Computed values

When Hg1 Mg14 O16 Zn1 (P4/mmm, tetragonal) is calculated with hybrid DFT (HSE06), the calculated fundamental gap including spin–orbit effects is 2.97 eV, the calculated density is 4.60 g cm⁻³ and the energy above the lowest-energy combination of other phases is 72 meV atom⁻¹.